Computed values

Within r²SCAN+U+rVV10, RbWOBr₄ [C2/m] is found to have a number of 4p electrons per bromine atom in filled states of 5.4 and an occupied Br 4p band centre relative to the VBM of -1.81 eV.